Q: What does r2SCAN meta-GGA give for trigonal MgZnSnF₆ [P312] (remark: signs depend on the cell's orientation)?
A: The electrons' part of the Pockels coefficient (r22) is -0.05 pm/V and the electrons' part of the Pockels coefficient (r41) is 0.00 pm/V.

Task: estimate the r2SCAN meta-GGA result for trigonal AlSiCN [P3m1] (T = 600 K).
Answer: frequency below which heat is carried (50%) 179 cm-1 and frequency below which heat is carried (90%) 387 cm-1

Task: estimate the r²SCAN + SOC result for holes in SnSi2O6 [C2/c].
Answer: Seebeck coefficient at 300 K (doping 1e+18 per cm³) 746 μV/K, Seebeck coefficient at 300 K (doping 1e+19 per cm³) 548 μV/K, Seebeck coefficient at 300 K (doping 1e+20 per cm³) 350 μV/K and Seebeck coefficient at 300 K (doping 1e+21 per cm³) 159 μV/K

Q: What does r2SCAN meta-GGA give for γ-triphosphorus pentanitride (remark: signs depend on the cell's orientation)?
A: The second-harmonic coefficient (d33) is -5.66 pm/V, the second-harmonic coefficient (d32) is -3.60 pm/V and the second-harmonic coefficient (d31) is 1.91 pm/V.